First-principles data

Calculations on GeC in R3m (on the lattice of SiC) with r²SCAN+rVV10 yield a computed band gap of 2.25 eV.
As measured, unstrained Ta3Au (A15, Pm-3n) has a band gap of 0 eV (a metal, no gap). With HSE, we obtain for Ta3Au in Pm-3n (same cell size and shape as Hf3Au) a computed band gap of 0.00 eV.
With HSE, we obtain for Ca2Pd3Al in R-3m an average volume per atom of 19.1 Å3/atom.
With Stillinger-Weber (force field), we obtain for ordered Cd0.5Hg0.5Te in P-4m2 an average volume per atom of 33.8 Å3/atom.
With r²SCAN, we obtain for Be3ZnCd2S4Se2 in P1 an electron effective mass of 0.29 mₑ.
Calculations on YNiGe in P4/nmm with r²SCAN yield a formation energy per atom of -0.78 eV/atom.
Calculations on ZrVCo in Imma with HSE (remark: doubtful: it relaxed to a cell whose proportions differ from the given one's by over 8%) yield an average volume per atom of 14.7 Å3/atom.
Calculations on RuNi2Cu in P-6m2 (ε_[1-100] = -2.25%, uniaxial) with GGA-PBEsol yield an average volume per atom of 11.4 Å3/atom.
With PBEsol on HSE06 bands + spin-orbit coupling, we obtain for SnSiGe2 in P-4m2 (at 0.5 GPa) (remark: doubtful) a hole mobility along the c axis at 300 K of 2872 cm²/Vs.
Calculations on CoNi2In2 in P3m1 with r²SCAN yield a near-Fermi-level density of states (DOS, window half-width ≈ 0.2 eV) of 0.670 states/eV per atom, a spin polarisation near the Fermi level of -30.57 % and a maximum local spin moment of 1.741 μ_B.
With SevenNet-0 (machine-learned potential), we obtain for PdNi4AlP in P4/mmm a lowest zone-centre optic mode frequency (negative when imaginary) of 89.79 cm⁻¹.
With vdW-DF3-opt2, we obtain for ordered Al0.5Ga0.5N in Cmmm a largest normal-mode wavenumber at the simulation cell's Brillouin-zone center of 757.2 cm⁻¹ and an alloy formation enthalpy from the P42/mnm parent compounds GaN and AlN of 7.840 meV/atom.